MACE-MPA-0 (machine-learned potential) predicts that InGaAs2O8 in Immm has a transverse speed of sound in a polycrystal of 3.841 km/s and an elastic Debye temperature of 575.7 K.
HSE06 gives Rb₃I₂ClF₆ in C2/m (remark: doubtful: it includes the strain energy of another functional's geometry) an energy of mixing from RbClF2 and RbIF2 in the R-3m structure of 3.084 meV/atom.
r2SCAN gives Hg4SSe2Te in P-4m2 (remark: without LO-TO splitting) a highest zone-center phonon frequency of 220 cm⁻¹.
LDA gives TiHfTaGe₆ in P2 (remark: doubtful: it includes the strain energy of another functional's geometry) an energy of mixing from TiTa2Ge6 and TiHf2Ge6 in the C222 structure of -6.222 meV/atom.
SOGGA gives Y₂InCu₃O₆ in C2/m a mean electron effective mass of 0.72 electron masses.
PBEsol on HSE06 bands + SOC gives InGaAlN₃ in Cm (-0.8% biaxial strain in the (010) plane) an electron mobility at 300 K (mean over directions) of 974.5 cm²/(V s), an electron mobility at 300 K (in the strained plane, on average) of 963.9 cm²/(V s), an electron mobility at 300 K (normal to the strained plane) of 995.8 cm²/(V s), a hole mobility at 300 K (mean over directions) of 42.44 cm²/(V s), a hole mobility at 300 K (in the strained plane, on average) of 13.13 cm²/(V s) and a hole mobility at 300 K (normal to the strained plane) of 101.1 cm²/(V s).
PBEsol gives Cu₂SiS₃ in Cmc2₁ (-2% uniaxial strain along [100]) an energy relative to the unstrained cell of 2.328 meV/atom and a uniaxial stress, positive in tension of -2.163 GPa.
PET-MAD-S 1.6 (machine-learned potential) predicts that Al5Ga3O12 in P1 has an energy of mixing from Ga2O3 and Al2O3 in the Pbcn structure of 4.939 meV/atom.
PBEsol gives Ga₅Al₂SbAs₆ in R3m (+2% uniaxial strain along [11-20]) an energy relative to the unstrained cell of 2.717 meV/atom and a uniaxial stress, positive in tension of 1.895 GPa.
PBEsol predicts that Mo₂Mn₃Si in R3̄m (on the lattice of Nb2Mn3Si) has a lowest optical phonon at the zone centre (negative if imaginary) of 125.2 cm⁻¹.
HSE12s gives Zr6NiGa2 in P-62m a lowest optical phonon at the zone centre (negative if imaginary) of 112.0 cm⁻¹.
AM05 predicts that ordered Cs₀.₅Rb₀.₅LiSe in P4mm has a volume of 28.0 Å³ per atom.